First-principles data

When the (001) surface of KH in Fm-3m (5.6 Å film) is calculated with HSE06 (remark: doubtful: the cell, or its vacuum, may be too small for this result), the calculated direct gap Eg,dir is 4.470 eV.
When a (010)-oriented GeSiN2O surface in Cc, no. 9 (film thickness 5.6 Å) is calculated with HSE06@PBE, the calculated direct gap Eg,dir is 3.492 eV.
When a (11-20)-oriented YLaO3 surface in P-3m1, no. 164 (film thickness 7.6 Å) is calculated with PBE, the calculated direct gap Eg,dir is 3.254 eV.
When a (100)-oriented Pb5Se3Te2 surface in C2/m, no. 12 (film thickness 19.4 Å) is calculated with HSE06, the calculated direct gap Eg,dir is 1.032 eV.
As measured, bulk HfO2 (phase not stated) has a smallest direct gap of 5.9 eV. When a (100)-oriented tetragonal HfO2 surface (film thickness 5.3 Å) is calculated with HSE06@PBE, the calculated direct gap Eg,dir is 4.207 eV.
We ran LDA on the (100) surface of Sr2ScVO6 in I4/m (8.3 Å film) and found that its calculated direct gap Eg,dir is 1.643 eV.
When a (11-20)-oriented ZnMgSe2 surface in P3m1, no. 156 (film thickness 4.1 Å) is calculated with HSE06, the calculated direct gap Eg,dir is 3.908 eV.
When bulk ScN (rock-salt, Fm-3m) is measured, the smallest direct gap is 2.1 eV. We ran LDA on the (110) surface of rock-salt ScN in Fm-3m (9.6 Å film) and found that its calculated direct gap Eg,dir is 0.701 eV.
When NiRb2Te2 in Immm, no. 71 is calculated with PBE, the calculated direct gap Eg,dir is 0.636 eV.
We ran PBE on Ti2CaSrO6 in I-42m, no. 121 and found that its calculated direct gap Eg,dir is 2.186 eV.
As measured, bulk TiO2 (anatase, I41/amd) has a smallest direct gap of 3.5 eV. We ran PBEsol on a (11-20)-oriented TiO2 surface in P6222, no. 180 (film thickness 6.7 Å) and found that its calculated direct gap Eg,dir is 2.763 eV.
When B3NP2 in Imm2, no. 44 is calculated with PBEsol, the calculated direct gap Eg,dir is 0.892 eV.
In experiments on Bi2Te3 (R-3m), the smallest direct gap is 0.18 eV. When Bi2Te3 in R-3m is calculated with PBE, the calculated direct gap Eg,dir is 0.242 eV.
We ran PBE0@PBE on the (100) surface of BiSi2NbO8 in I-4m2 (3.4 Å film) and found that its calculated direct gap Eg,dir is 3.801 eV.
When LaSO in Cmce, no. 64 is calculated with PBE+D3(BJ), the calculated direct gap Eg,dir is 2.005 eV.
When a 2D form of Mo4Se7S in R3m, no. 160 (1L) is calculated with HSE06@PBE, the calculated direct gap Eg,dir is 1.927 eV.